Calculated properties

amorphous InGaZnO4 with a surface OH density of 6.9 nm⁻², band of the torsion of OH bonded to Si (mixed with the bend of OH bonded to two Zn; bend of OH bonded to Ga and In; one mode per cell) at the reacting site after the step O-SiH3* + H2O → O-SiH2(OH)* + H2 (earlier: SiH3(NiPr2) binds at O-H and loses NiPr2 as HNiPr2), cell area 1.2 nm² by rev-vdW-DF2 (remark: such values missed their lab check in r2SCAN+rVV10; one small patch, and a learned potential made the glass; the product may have lower forms) -> harmonic vibrational wavenumber ν̃ 854 cm-1
β-Si3N4(0001) with NH2 and NH coverages of 6.0 and 6.0 nm⁻², band of the Si-N stretch of NH2 bonded to Hf and Si (4 modes per cell) at the reacting site after the step N-H* + HfCl4 → N-HfCl3* + HCl, cell area 1.5 nm² by DFT-PBEsol (remark: such values missed their lab check in r2SCAN+rVV10; the product may have lower forms) -> intensity-weighted harmonic frequency ΣI_iω_i/ΣI_i 787 cm-1
dimerized Ge(100) slab (2×1 reconstruction, one terminal H per dimer atom), gain peak (mostly the symmetric C-H stretch of CH3 bonded to N) in the infrared difference spectrum (after less before, reacting groups only, field normal to the surface, 20 cm-1 line width) of the step Ge-H* + Hf(NEtMe)4 → Ge-Hf(NEtMe)3* + HNEtMe, cell area 1.3 nm² by r²SCAN+rVV10 (remark: the product may have lower forms) -> harmonic vibrational wavenumber ν̃ 2904 cm-1
hydroxyl-terminated monoclinic HfO2(-111) with 2.3 terminal and 2.3 bridged OH per nm², band of the Mo-Cl stretch of Cl bonded to Mo (mixed with the Hf-O stretch of O bonded to Hf and Mo; one mode per cell) at the reacting site before the step O-MoO2Cl* + H2O → O-MoO2(OH)* + HCl (earlier: MoO2Cl2 binds at O-H and loses Cl as HCl), cell area 1.3 nm² by DFT-PBEsol (remark: such values missed their lab check in r2SCAN+rVV10) -> harmonic vibrational wavenumber ν̃ 403 cm-1
zinc-blende GaP [F-43m], N on P's site next to O on P's site, charge 0, Cs symmetry, local vibrational mode: the 3rd highest of 5 by DFT-r2SCAN -> ω_harm 457 cm-1, harmonic frequency calculated in the 64-atom host supercell with one k-point 460 cm-1, harmonic LVM frequency (defect nitrogen as ¹⁵N instead of ¹⁴N) 444 cm-1
SiO2(101) (α-cristobalite, 4.9 single silanols/nm²), band of the Si-O stretch of O bonded to Ge and Si (mixed with the bend of OH bonded to Ge; Ge-O stretch of O bonded to Ge and Si; 2 modes per cell) at the reacting site before the step Ge-O-H* + HfCl4 → Ge-O-HfCl3* + HCl (earlier: GeCl4 binds at O-H and loses Cl as HCl, then H2O replaces the grafted group's Cl with OH, releasing HCl (three times)), cell area 1.6 nm² by rev-vdW-DF2 (remark: such values missed their lab check in r2SCAN+rVV10) -> intensity-weighted harmonic frequency ΣI_iω_i/ΣI_i 1096 cm-1
cubic BAs [F-43m], Be on B's site next to interstitial H, charge 0, Cs symmetry, local vibrational mode: the highest of 5, mainly a stretch of Be-H by DFT-r2SCAN -> ω_harm 1870 cm-1, harmonic frequency calculated in the 64-atom host supercell with one k-point 1876 cm-1, harmonic wavenumber with deuterium substituted for the hydrogen atom of the defect 1372 cm-1
Si0.5Ge0.5(100) decorated with OH on each dimer's Si atom and H on its Ge atom, zigzag along the row, band of the bend of GeH bonded to Ge and two Si (2 modes per cell) at the reacting site after the step O-H* + SiMe3(NMe2) → O-SiMe3* + HNMe2, cell area 1.2 nm² by r²SCAN+rVV10 (remark: one random arrangement of the alloy; the product may have lower forms) -> intensity-weighted harmonic frequency ΣI_iω_i/ΣI_i 585 cm-1, harmonic freq. (deuterated, H → D) 417 cm-1